Calculated properties

With r2SCAN, we obtain for N at an interstitial site in cubic diamond (C) (charge +1, C2 but nearly C2v symmetry, atom: the defect's N, with 3 C as neighbours) an on-site IFC along the stiffest principal axis (rest of the lattice fixed) of 108.4 eV/Å², a middle eigenvalue of the on-site force-constant matrix with all other atoms held fixed of 62.8 eV/Å² and an on-site IFC (softest axis, other atoms fixed) of 10.9 eV/Å².

With DD-r2SCAN + one-dimensional multiphonon theory with HSE06 coupling, we obtain for Si substituting for Hf in monoclinic HfO<sub>2</sub> (net spin 1 μB at charge +1 and 0 μB at charge 0) (remark: the host also self-traps holes; from an extrapolated curve; near or past the s-wave limit, so it only shows fast capture; such values missed their lab check badly, and real capture can be far faster) a direct NMP hole capture cross section, 300 K, charge state 0 of 1.6e-14 cm².